r2SCAN meta-GGA run on tetragonal Ga₂YZn₂ [No. 139], (100)-oriented surface, 12.1 Å thick layer finished: mean nearest-neighbor separation = 2.622 angstrom, film thickness t from the outermost nuclear positions = 10.59 angstrom, closest atom–atom distance = 2.395 angstrom